{"compound": "ordered K0.5Na0.5TlO", "space_group": "Cm, monoclinic", "system": "(010) surface, 7.1 Å thick film", "method": "HISS", "computed energy band gap [eV]": 2.4}